Compound	Case	Theory	Electron affinity (EA) [eV]
InGaAlAs3	(010) film, about 10 Å thick ({100} on the underlying tetragonal axes)	PW91	4.19